When Pb on Se's site in free-standing monolayer 2H-WSe2 is calculated with HSE (remark: such values missed their lab check), the (1+/0) charge transition level above the VBM is 0.29 eV, the (1+/0) charge transition level below the CBM is 1.78 eV, the ε(+1/0) vs. vacuum is -5.18 eV, the (0/1-) charge transition level above the VBM is 1.40 eV, the (0/1-) charge transition level below the CBM is 0.68 eV and the ε(0/-1) vs. vacuum is -4.07 eV.